DFT results

α-CaF2, diffusion of interstitial potassium, path: the lowest for long-range travel, charge +1 | r2SCAN (remark: not checked against measurements) | energy barrier to migration with the cell volume changed hydrostatically by -1.5%: 2.308 eV | energy barrier to migration with the cell volume changed hydrostatically by +1.5%: 2.188 eV | E_m at -2% biaxial (001) in-plane strain, most favourable orientation: 2.297 eV | migration energy at -1% strain under uniaxial stress along [110], most favorable orientation: 2.195 eV | migration energy at +1% strain under uniaxial stress along [110], most favorable orientation: 2.171 eV